Crystal; Space group; Method; Density of states at the Fermi level [per eV per atom]
Rb₃SrCe₂S₆; C2/m; r2SCAN+rVV10; 0.90
Nb₃MoMn₈; P1; DFT-r2SCAN; 0.77
ordered Ta₂Ge₀.₅Si₀.₅C; P6̄m2; DFT-r2SCAN; 0.29
YMgInSn; Pmmm; DFT-r2SCAN; 0.43